r²SCAN predicts that Zr10FeSb5 [#97] has a density of states at the Fermi level with spin-orbit coupling of 0.67 per eV per atom.

r²SCAN predicts that Ti2Ge [I4/mcm] has an average volume of titanium atoms by Bader partitioning of 13.7 Å^3 and an average volume of germanium atoms by Bader partitioning of 21.0 Å^3.

r²SCAN gives Pd2PuO6 [#162] a closest Pd–O contact distance of 1.99 Å and a closest Pu–O contact distance of 2.23 Å.

r²SCAN+U gives Sr(VO)2(PO4)2 [#43] an electron density-of-states effective mass of 8.4 m0, a conduction band effective density of states N_c at 300 K of 6.1e+20 cm⁻³, an energy difference from the first conduction band to the next with the same spin of 0.00 eV, a spin splitting between the conduction band edges of 0.83 eV, a m_h* of 5.3 m0 and a hole DOS mass m_dh of 3.2 m0.